We ran r2SCAN on HSE06 geometries on the W–H complex (W(Hf)–H(i)) in monoclinic hafnium(IV) oxide (charge +1, spin 1, about C1 symmetry, nucleus: O with 1 W at 2.12 Å and 3 Hf at 2.15 to 2.27 Å, 2.12 Å from the atom with the most spin) and found that its ¹⁷O quadrupolar coupling constant C_Q is -1.88 MHz and its spin-up minus spin-down electron count in the atom's Voronoi cell is 0.061 electrons.